Simulation summary

At the r2SCAN on r2SCAN+rVV10 geometries level, an N atom (bonded to 2 C, and to Si of the surface) of intact adsorbed pyridine on non-crystalline Si$_{3}$N$_{4}$ with 4.3 F and 4.3 NH terminations per nm² (coverage 0.86 per nm²) (remark: one small patch, and a learned potential made the glass; the surface is metastable, as it has a lower form) shows a Bader charge of N (ground state) of -1.42 e.
According to r2SCAN on r2SCAN+rVV10 geometries, an N atom (bonded to 2 H and N, and to Hf of the surface; donating an H bond to O) of intact adsorbed N2H4 on aminated monoclinic HfO2(001), with 3.8 bridging NH2 and 3.8 bridging OH per nm² (coverage 0.95 per nm²) (remark: the surface is metastable, as it has a lower form) has a Bader charge of N (ground state) of -0.90 e, a Bader charge of N (with the core hole, counting its charge) of -1.00 e and an adsorbate's gain of Bader electrons with the core hole (which overstates the charge transfer) of 0.18.